At the HSE06 level, Sc5ZrSb6 (C2/m) (remark: doubtful: it includes the strain energy of another functional's geometry) shows an E_form of -1.1 eV/atom.